Computed values

1. orthorhombic barium palladium sulfide Ba5Pd4S2 (space group Immm): DFT-PBEsol density 6.09 g/cm^3, ΔE vs. competing phases 79 meV atom⁻¹, D(E_F) 0.09 per eV per atom
2. rhombohedral Hf2B2As (space group R-3m): vdW-DF3-opt2 density 11.24 g/cm^3, ΔE vs. competing phases 196 meV atom⁻¹, D(E_F) 0.25 per eV per atom
3. tetragonal yttrium cobalt germanide YCoGe (space group P4/nmm): DFT-r2SCAN density 6.56 g/cm^3, ΔE vs. competing phases 7 meV atom⁻¹, energy of cohesion 4.89 eV per atom, D(E_F) 0.32 per eV per atom
4. tetragonal Mn2HF3 (space group P4_2/m): DFT-r2SCAN density 3.85 g/cm^3, ΔE vs. competing phases 37 meV atom⁻¹, energy of cohesion 4.05 eV per atom
5. tetragonal AlGe2N4 (space group I-42d): DFT-r2SCAN density 4.74 g/cm^3, ΔE vs. competing phases 243 meV atom⁻¹, energy of cohesion 4.67 eV per atom, D(E_F) 0.17 per eV per atom
6. Ba2FeSbS5 (space group Pnma): r2SCAN+rVV10 density 4.27 g/cm^3, ΔE vs. competing phases -15 meV atom⁻¹, energy of cohesion 4.49 eV per atom
7. cubic intermetallic Ti3Tl (space group Pm-3n): DFT-r2SCAN density 7.98 g/cm^3, ΔE vs. competing phases 8 meV atom⁻¹, energy of cohesion 4.10 eV per atom, D(E_F) 1.00 per eV per atom
8. rhombohedral manganese iron technetium oxide MnFe2TcO6 (space group R3): r2SCAN+U density 5.63 g/cm^3
9. monoclinic rubidium lutetium fluoride RbLuF4 (space group P2_1/m): DFT-r2SCAN density 5.57 g/cm^3, ΔE vs. competing phases 16 meV atom⁻¹, energy of cohesion 5.37 eV per atom
10. orthorhombic magnesium zirconium oxide MgZr2O5 (space group Cmcm): DFT-r2SCAN density 4.42 g/cm^3, ΔE vs. competing phases 56 meV atom⁻¹, energy of cohesion 6.90 eV per atom
11. tetragonal strontium bismuth oxide Sr5Bi2O2 (space group P4/mmm): r2SCAN+rVV10 density 5.75 g/cm^3, ΔE vs. competing phases 61 meV atom⁻¹, energy of cohesion 4.25 eV per atom
12. orthorhombic calcium titanium oxide CaTiO3 (space group Pbcm): DFT-r2SCAN density 4.03 g/cm^3, ΔE vs. competing phases -23 meV atom⁻¹, energy of cohesion 6.49 eV per atom; vs experiment: CaTiO3 (orthorhombic phase II, Pnma): density = 4.1 g/cm³ (298 K)
13. orthorhombic copper nickel palladium oxide Cu3NiPd2O6 (space group Pmna): DFT-r2SCAN density 6.97 g/cm^3, energy of cohesion 4.25 eV per atom
14. orthorhombic SbAsTe3 (space group Pnma): r2SCAN+rVV10 density 6.08 g/cm^3, ΔE vs. competing phases 11 meV atom⁻¹, energy of cohesion 2.73 eV per atom
15. tetragonal cesium copper oxide CsCuO (space group I4/mmm): r2SCAN+U density 4.82 g/cm^3, ΔE vs. competing phases -53 meV atom⁻¹
16. MoO(OH) (space group Pmn21): r2SCAN+U density 5.66 g/cm^3, ΔE vs. competing phases -48 meV atom⁻¹
17. tetragonal uranium cobalt carbide UCoC2 (space group P4/nmm): DFT-r2SCAN density 12.07 g/cm^3, ΔE vs. competing phases 29 meV atom⁻¹, energy of cohesion 6.52 eV per atom, D(E_F) 0.58 per eV per atom
18. tetragonal ordered PtHg0.2Zn0.8 (space group P4/mmm): DFT-r2SCAN density 16.07 g/cm^3, ΔE vs. competing phases 23 meV atom⁻¹, energy of cohesion 3.96 eV per atom, D(E_F) 0.22 per eV per atom
19. tetragonal potassium manganese arsenide KMn2As2 (space group I4/mmm): DFT-r2SCAN density 4.38 g/cm^3, ΔE vs. competing phases -27 meV atom⁻¹, energy of cohesion 3.23 eV per atom, D(E_F) 0.32 per eV per atom
20. Ba2CuTe4 (space group P-4m2): DFT-r2SCAN density 6.10 g/cm^3, ΔE vs. competing phases 24 meV atom⁻¹, energy of cohesion 3.65 eV per atom, D(E_F) 0.42 per eV per atom
21. orthorhombic Fr2GeO3 (space group Cmce): DFT-PBEsol density 6.88 g/cm^3, ΔE vs. competing phases 16 meV atom⁻¹
22. full-Heusler SnPt2Sc: DFT-r2SCAN density 12.97 g/cm^3, energy of cohesion 5.57 eV per atom, D(E_F) 0.466 per eV per atom
23. trigonal Cd4MgGe2Te4Se3 (space group P3m1): DFT-r2SCAN density 5.43 g/cm^3, ΔE vs. competing phases 45 meV atom⁻¹, energy of cohesion 2.74 eV per atom
24. triclinic copper nickel oxide CuNi4O5 (space group P-1): r2SCAN+U+rVV10 density 6.88 g/cm^3, ΔE vs. competing phases 29 meV atom⁻¹